{"formula": "(10-13)-oriented Nb3CuC2S2 surface", "sg": "P3m1", "xc": "r2SCAN", "remark": "perhaps lowered by a distortion", "surface formation energy [J m⁻²]": 1.22}